Calculated properties

Crystal & System & Functional & Remark & Result \\
\hline
Si-CH$_3$-terminated amorphous SiO$_2$ (4.1 groups per nm²) & reaction MoCl5 → MoCl4(CH3)* + Cl* (in which the surface's Si-C bond parts, with what it took from the surface in brackets), A = 1.45 nm², P = 10 Pa & transition-state theory on r2SCAN+rVV10 & this method missed its lab check on sticking probabilities; may include the release of crowding strain; one patch of a glass that a learned potential made; the slab may have a lower form & Arrhenius activation energy referenced to the adsorbed state at 250 °C 2.13 eV; log10 of the forward prefactor in s⁻¹ at 250 °C, with the adsorbed state as the initial state 11.4; base-10 logarithm of the unimolecular rate constant from the adsorbed state in s⁻¹ at 250 °C -9.1; common logarithm of the rate coefficient for the reverse process (per second) at 250 °C -8.9; base-10 logarithm of the reactive sticking coefficient, 250 °C -21.9 \\
non-crystalline Al$_2$O$_3$ with 7.2 surface OH groups per square nanometer & reaction O-H* + AlMe2(OiPr) → O-AlMe2* + iPrOH (AlMe2(OiPr) = isopropoxodimethylaluminium), A = 1.11 nm², P = 10 Pa & transition-state theory on HSE06-D3(BJ)//r2SCAN+rVV10 & r2SCAN+rVV10 missed its lab check on sticking probabilities; an unconfirmed saddle; includes a surface proton's move; one patch of a glass that a learned potential made; the slab has a lower form; with estimated vibrations & Arrhenius activation energy referenced to the adsorbed state at 250 °C 0.25 eV; base-10 logarithm of the unimolecular rate constant from the adsorbed state in s⁻¹ at 250 °C 11.3; common logarithm of the rate coefficient for the reverse process (per second) at 250 °C 12.7 \\
non-crystalline HfO$_2$ with 6.7 surface OH groups per square nanometer & reaction C5H13O2Si* + H2 → C5H14O2Si + H* at a full inhibitor layer of trimethoxy(propyl)silane (bound by Si(nPr)(OMe)3 + H* → SiC5H13O2* + CH4O; 2.5 per nm²), A = 1.19 nm², P = 10 Pa & transition-state theory on rev-vdW-DF2//r2SCAN+rVV10 & r2SCAN+rVV10 missed its lab check on layers' densities and losses; a higher saddle may lie on the way; one patch of a glass that a learned potential made; the reference surface relaxed to a lower form & Arrhenius activation energy referenced to the adsorbed state at 250 °C 1.97 eV; base-10 logarithm of the unimolecular rate constant from the adsorbed state in s⁻¹ at 250 °C -10.7; common logarithm of the rate coefficient for the reverse process (per second) at 250 °C 10.2; base-10 logarithm of the reactive sticking coefficient, 250 °C -22.7 \\
hydroxylated monoclinic ZrO2(-111), with 4.5 bridging OH per nm² & reaction O-H* + Ru(EtCp)2 → O-Ru(EtCp)* + EtCpH (Ru(EtCp)2 = bis(ethylcyclopentadienyl)ruthenium) at a full inhibitor layer of 3-hexyne (bound by hexyne + H* → C6H11*; 3.0 per nm²), 1.33 nm² cell, gas at 10 Pa & transition-state theory on r2SCAN+rVV10 & not checked against measurements; from a constrained structure, not a true saddle; with estimated vibrations & Arrhenius activation energy referenced to the adsorbed state at 250 °C 5.60 eV; log10 of the forward prefactor in s⁻¹ at 250 °C, with the adsorbed state as the initial state 12.5; base-10 logarithm of the unimolecular rate constant from the adsorbed state in s⁻¹ at 250 °C -41.4; base-10 logarithm of the reactive sticking coefficient, 250 °C -54.2 \\